{"compound": "wet-chemical oxidation of the Ge-Ge bond in the SiGe model cluster GeH(GeH3)(SiH3)-GeH3 by aqueous peracetic acid", "system": "3 further explicit waters, etchant at 1 mol/L, one-step oxidation", "method": "ωB97M-V/C-PCM//B3LYP-D4", "remark": "this method missed its lab check; probably too high, as this functional overestimates saddles with a long O-O bond", "transition-state Gibbs free energy relative to separated reactants, formation of 2 Ge-O bonds with Ge-Ge and O-O cleavage and H transfer at 25 °C [kJ/mol]": 164.5}